Computed values

Co₅Fe₅NiPt (space group Imm2), V_Fe⁰ (site 4 of 5), 24 atoms per supercell, pure elements as reference by PBEsol -> formation energy E_f 1.8 eV
Al₃As₂Ga₃Sb₄ (space group Pmm2), Asᵢ⁰, 24 atoms per supercell, pure elements as reference by HSE06 (remark: doubtful: it includes the strain energy of another functional's geometry) -> formation energy E_f 2.5 eV
Mo₂N₆V₃Zr (space group P3m1), Va_V⁰ (site 2 of 3), 48 atoms per supercell, pure elements as reference by PET-MAD-S 1.6 (machine-learned potential) -> formation energy E_f 2.7 eV
Al₃CuLa₂Zn₄ (space group P-4m2), Al_La⁰, 30 atoms per supercell, pure elements as reference by r2SCAN+SOC (remark: doubtful: it includes the strain energy of another functional's geometry) -> formation energy E_f 3.5 eV
AlCuMg₃PdY₃ (space group P3), Pd_Mg⁰, 27 atoms per supercell, pure elements as reference by PET-MAD-S 1.6 (machine-learned potential) -> formation energy E_f -0.8 eV
TiVCSi (space group Pmm2), neutral C vacancy, 32-atom cell, from the pure elements by optB88-vdW (remark: doubtful: it includes the strain energy of another functional's geometry) -> formation energy E_f 1.3 eV
Cd₄HgS₆Zn (space group P3m1), Cdᵢ⁰, 36 atoms per supercell, pure elements as reference by PBEsol -> formation energy E_f 1.5 eV
AuGa₂PdSr (space group Cmme), Pd_Ga⁰ (4-fold site), 30 atoms per supercell, pure elements as reference by r2SCAN (remark: doubtful) -> formation energy E_f 0.1 eV
Ti3MnFe2 (space group P4/mmm), neutral Ti vacancy (next to 8 Fe), 24-atom cell, from the pure elements by r2SCAN (remark: doubtful) -> formation energy E_f 4.0 eV
AgAuCu₂ (space group Pmmm), V_Cu⁰, 32 atoms per supercell, pure elements as reference by r2SCAN -> formation energy E_f 0.4 eV
Co₂CrFe (space group P4/mmm), Co_Cr⁰, 32 atoms per supercell, pure elements as reference by PBEsol (remark: doubtful) -> formation energy E_f 0.4 eV
ScRhZn4 (space group F-43m), neutral Rh-on-Zn antisite, 24-atom cell, from the pure elements by TM (remark: doubtful: it includes the strain energy of another functional's geometry) -> formation energy E_f 0.7 eV
CrB₂ (chromium diboride) (space group P6₃/mmc), V_B⁰ (site 3 of 3), 48-atom supercell, B-rich conditions by r2SCAN (remark: doubtful: the cells may be in different spin or electronic states, so their differences needn't come from the stated change) -> formation energy E_f 2.6 eV
Ga₅InP₆ (space group Pmm2), In_Ga⁰ (site 2 of 3), 24 atoms per supercell, pure elements as reference by HSE06 (remark: doubtful: it includes the strain energy of another functional's geometry) -> formation energy E_f 0.6 eV
HfV6Ga6 (space group Immm), neutral V vacancy (site 1 of 2), 26-atom cell, from the pure elements by HSE06 (remark: doubtful: it includes the strain energy of another functional's geometry) -> formation energy E_f 2.5 eV
IrAsTe (space group P213), neutral Ir-on-Te antisite, 48-atom cell, from the pure elements by r2SCAN -> formation energy E_f 3.3 eV
Cd₂SnTe₅Zn₂ (space group Cm), V_Te⁰ (next to 2 Zn), 30 atoms per supercell, pure elements as reference by PBEsol+D3 (remark: doubtful: it includes the strain energy of another functional's geometry) -> formation energy E_f 1.5 eV
Al₃Co₂Ti (space group P4/mmm), V_Co⁰, 24 atoms per supercell, pure elements as reference by HSE06 (remark: doubtful: it includes the strain energy of another functional's geometry) -> formation energy E_f 1.0 eV
Pt₂Sn₂Zn₃ (space group P6₃/mmc), Znᵢ⁰, 42 atoms per supercell, pure elements as reference by r2SCAN (remark: doubtful) -> formation energy E_f 1.3 eV
Ti3FePd12 (space group P-6m2), neutral Pd vacancy (next to 2 Fe, 8 Pd and 2 Ti), 48-atom cell, from the pure elements by PET-OMat-S (machine-learned potential) -> formation energy E_f 1.9 eV
HfS₁₀Ti₄ (space group P-3m1), V_S⁰ (site 3 of 5), 45 atoms per supercell, pure elements as reference by r2SCAN+D3(BJ)+SOC (remark: doubtful: it includes the strain energy of another functional's geometry) -> formation energy E_f 2.4 eV
Bi₅SbTe₉ (space group P3m1), V_Te⁰ (site 5 of 9), 45 atoms per supercell, pure elements as reference by HSE06+D3(BJ) (remark: doubtful: it includes the strain energy of another functional's geometry) -> formation energy E_f 2.4 eV
AlGa₃S₂Se₂ (space group P3m1), Ga_Al⁰, 32 atoms per supercell, pure elements as reference by LDA (remark: doubtful: it includes the strain energy of another functional's geometry) -> formation energy E_f 0.5 eV
SSiY₂ (space group I4₁/amd), V_Y⁰, 32 atoms per supercell, pure elements as reference by PBEsol -> formation energy E_f 5.1 eV
Cu₂MoPt₉ (space group P4/mmm), V_Pt⁰ (site 3 of 4), 48 atoms per supercell, pure elements as reference by PET-MAD-S 1.6 (machine-learned potential) -> formation energy E_f 1.6 eV
GeNiPd (space group P4/nmm), Pd_Ni⁰, 24 atoms per supercell, pure elements as reference by PBEsol -> formation energy E_f 0.1 eV
B₂Os₃Y (space group P6/mmm), Os_Y⁰, 36 atoms per supercell, pure elements as reference by BEEF-vdW (remark: doubtful: it includes the strain energy of another functional's geometry) -> formation energy E_f 3.0 eV
Nb4AsP3 (space group Pc), neutral As vacancy, 32-atom cell, from the pure elements by vdW-DF3-opt2 (remark: doubtful: it includes the strain energy of another functional's geometry) -> formation energy E_f 3.9 eV
AlAs₄Ga₂In (space group I-4), Al_In⁰, 32 atoms per supercell, pure elements as reference by SevenNet-0 (machine-learned potential) -> formation energy E_f -0.5 eV
SeTe₃W₂ (space group P-3m1), Hᵢ⁰, 48 atoms per supercell, pure elements as reference by rVV10 (remark: doubtful) -> formation energy E_f 0.6 eV
Ni₁₂P₅ (space group P-1), Pᵢ⁰, 34-atom supercell, P-rich conditions by r2SCAN -> formation energy E_f 2.5 eV
InSe₃Y (space group R-3), Inᵢ⁰, 30 atoms per supercell, pure elements as reference by HSE06 (remark: doubtful: it includes the strain energy of another functional's geometry) -> formation energy E_f 1.6 eV